Simulation summary

## N₂H₄* → NH₂NH* + H* on EtCp-precovered Rh(111) (1.9 EtCp/nm²), supercell area of 1.57 nm²
harmonic transition-state theory on RPBE//rev-vdW-DF2 results
remark: any barrier to entering the layer is left out
log10 of the probability of reaction per impinging gas molecule at 300 °C, provided the layer does not block it: -7.6

## CH3CH2I adsorbed on Ru(0001) precovered with 1.3 dmbd per nm², 1.59 nm² cell, dmbd: 2,3-dimethylbutadiene
rev-vdW-DF2 results
remark: this method missed its lab check on clean surfaces; the clean surface's cell may differ in width
change in E_ads with respect to the pristine surface (positive = less strongly bound): 0.15 eV

## interstitial F at the metastable form of the coincidence interface of Si-terminated NiSi2(111) with N-terminated TiN(111), most stable interstitial site, one solute atom per 0.88 nm², matched at 7:12 surface cells, rotated by 10.9°, TiN strained by -2.8% and -2.8%
r²SCAN results
remark: not checked against measurements; an idealized interface, with no sites tried inside the TiN; the clean interface may be only metastable
ΔE for moving the solute from an interstitial site in bulk NiSi₂ to the segregation site (negative = downhill): -2.06 eV

## fifth transition state in the aqueous cleavage of the Zr-O bond of Zr(OH)3-OZr(OH)3 (a cluster model of ZrO2) by two HF, 3 further explicit waters, etchant at 1 mol/L, its parts already together, a path on which the metal first binds the new group; at this point: Zr-O breaks
ωB97M-V/SMD//B3LYP-D4 results
WBI of the Zr–O bond to the leaving group: 0.06
intrinsic atomic orbital partial charge on the central zirconium atom: 1.85 e
net atomic charge of the leaving O from IAO population analysis: -0.70 e

## substitutional chlorine impurity (Cl_O) in an amorphous oxide of Ga and Zn in the atomic ratio 2:1, mean value over the sites
HSE results
remark: a learned potential made the glass; not checked against measurements
Fermi level, counted upwards from the conduction band minimum, at which the ion takes two electrons and parts into a neutral O vacancy and a distant ion (charge +1): 0.04 eV

## amorphous ternary oxide containing indium and zinc in a mole ratio of 2 to 1, O atom (bonded to 2 In and 2 Zn; 2.51 Å from the defect) at interstitial H (charge -1; as a hydroxyl; nearest metals Zn at 2.5 Å, Zn at 2.6 Å, Zn at 2.6 Å, In at 2.7 Å and In at 2.8 Å)
r²SCAN results
remark: such values missed their lab check; a learned potential made the glass; it may ionize in a larger cell; metals trap two of the electrons, and in HSE06 such forms are almost never as stable as charge +1
electric quadrupole coupling constant C_Q of the O-17 nucleus: -2.12 MHz
EFG tensor asymmetry: 0.27

## argutite (germanium dioxide), Pdᵢ center, in the lowest-lying minimum on its diffusion path
HSE results
remark: a rival form or path lies close; not checked against measurements
lowest principal value of the force dipole tensor at defect charge q = 0 (positive when it dilates the crystal): 26.4 eV
intermediate eigenvalue of the elastic dipole tensor in charge state 0 (positive for lattice expansion): 28.3 eV
maximum eigenvalue of the elastic dipole tensor Pij for q = 0 (positive = expansive): 37.9 eV

## GeSe glass, reaction Ge-Se + H2O → Ge-OH + H-Se of one molecule with one Ge-Se bond, for a representative 2.37 Å Ge–Se bond, attacked Ge coordinated by 2 Se and 2 Ge, leaving Se by 2 Ge, Ge–Se–Ge angle 107°
rev-vdW-DF2 on r²SCAN+rVV10 geometries results
remark: the same calculation in r2SCAN+rVV10 missed its lab check on reaction energies; a learned potential made the glass
product-state energy with the free molecule plus empty glass as the zero of energy (negative = more stable): 1.00 eV

## gas-phase oxidative-addition pathway from Mo(CH₂CHCHCH₂)₂ + CH₄ to MoH(CH₂CHCHCH₂)₂(CH₃)
PBE0-D3(BJ)//ωB97X-D3(BJ) results
remark: the same calculation in ωB97M-V missed its lab check on activation energies; one step's saddle wasn't found in DFT
enthalpy change at 298 K from the separated reactants to the singlet activated complex of step 2 of 2: 12.5 kJ/mol

## BN [F-43m], interstitial Si, charge +2, no free-carrier scattering, 1e20 defects/cm³
PBEsol (partly with r²SCAN force constants) + T-matrix and Boltzmann transport results
remark: the same calculation in r2SCAN missed its lab check on dopants that give free carriers; the defect's scattering is probably a little low; from a small supercell, whose images affect the defect strongly
mean phonon-defect scattering rate at 3 THz (force-constant perturbation only): 7.4 ns⁻¹
mean phonon-defect scattering rate at 4 THz (force-constant perturbation only): 78 ns⁻¹
mean phonon-defect scattering rate at 6 THz (force-constant perturbation only): 290 ns⁻¹
mean phonon-defect scattering rate at 8 THz (force-constant perturbation only): 180 ns⁻¹
mean phonon-defect scattering rate at 12 THz (force-constant perturbation only): 160 ns⁻¹
mean phonon-defect scattering rate at 16 THz (force-constant perturbation only): 180 ns⁻¹

## aqueous oxidation of the Ge-Ge bond of Ge(OGeH3)(GeH3)2-GeH3 (a cluster model of germanium under its native oxide) by peracetic acid, 3 more waters included explicitly, 1 mol dm⁻³ etchant, oxidation proceeds stepwise
ωB97M-V/SMD//B3LYP-D4 results
remark: this method missed its lab check; probably too high, as this functional overestimates saddles with a long O-O bond
ΔEel of the second saddle point vs. separated reactants, Ge-O forms, Ge-Ge breaks, O-O breaks and H transfer: 44.6 kJ/mol

## substrate-free ZrO₂ film 6 cation layers thick, cut parallel to the (1̄11) plane of the monoclinic P21/c crystal, magnesium doping in the second cation plane, 1 Mg in place of Zr plus 1 O vacancy per 44 Å², bare surfaces
one-shot HSE06 on r²SCAN+rVV10 orbitals and geometries results
remark: not checked against measurements; includes a move of the O vacancy to the surface; the k-mesh can miss a band edge
ionization energy of the surface near the dopants: 6.94 eV
ionization energy at the surface far from the dopants: 7.59 eV
surface electron affinity on the side of the slab closer to the dopants: 1.83 eV
EA (far face): 2.48 eV
theoretical band gap (counting any surface states): 5.11 eV

## CH₃CH(CH₃)NCHCH* → CH₃C(CH₃)NCHCH* + H* on the Al-terminated NiAl(100) surface
r²SCAN+rVV10//rev-vdW-DF2 results
remark: not checked against measurements
surface reaction energy ΔE, each adsorbate in its own cell: 0.31 eV

## the reaction N2O* → N2* + O* on Mo(110) precovered with 8.9 Cl per nm², 1.12 nm² cell
rev-vdW-DF2 results
remark: this method missed its lab check on clean surfaces' barriers; the layer rearranges into a higher form than its reference, and a lower one may exist; an adsorbed state may be short-lived; the barrier may be far too high, as the path may not begin at the reactant's lowest pose
energy barrier for the surface reaction from the adsorbed initial state: 0.45 eV

## TS4 of Si-N bond breaking in Si(NHSiH₃)₂(NH₂)-NHSiH₃ (SiN_x cluster model) by HF in water, 3 further explicit waters, etchant at 1 mol/L, associative path; at this point: Si-N breaks
ωB97M-V/SMD//B3LYP-D4 results
WBI of the Si–N bond to the leaving group: 0.17
intrinsic atomic orbital partial charge on the central silicon atom: 1.80 e
net atomic charge of the leaving N from IAO population analysis: -0.98 e

## beryllium-doped Hf₀.₅Zr₀.₅O₂, antipolar orthorhombic phase (Pbca), 3.12% of cation sites doped, 1.56% of oxygen sites vacant as compensation, lattice-matched to the polar phase's (001) plane under -2% biaxial strain, own minimum-energy orientation, cation disorder from a single Zr₁₆Hf₁₅BeO₆₃ SQS
HSE06 on r²SCAN+rVV10 geometries results
remark: not checked against measurements
relative energy (polar Pca2_1 film = 0): -36.1 meV per formula unit